Sr8PdAu2 [C2/m, #12], recoil-free γ-ray resonance absorption by gold-197 by DFT (r2SCAN) → quadrupole splitting (QS) at the Au site -1.26 mm/s, Vzz at the Au nucleus -11.6 ×10²¹ V/m², asymmetry parameter η of the Au EFG tensor 0.34